Calculated properties

Crystal & Space group & Case & Method & Remark & Relaxed cleavage energy (sum over both faces, most stable structure found in r2SCAN) [J/m²] \\
\hline
HfN & Fm-3m & cleavage on the (110) plane, with a stepped cut in a cell of 4.52 × 6.40 Å & PBEsol on rescaled r2SCAN geometries & not checked against measurements & 4.92 \\